DFT results

With r2SCAN+rVV10 with HSE06 band edges, we obtain for Lu2O3(100) [Ia-3]/CdSe(11-20) [P63mc] a hole barrier from the film into the substrate of -1.10 eV and an electron barrier from the substrate into the film of 3.16 eV.

Calculations on MoS2(0001) [P63/mmc]/Bi2Se3O10(110) [C2/c] with r2SCAN+rVV10 with HSE06 band edges yield a hole barrier from the film into the substrate of 2.23 eV.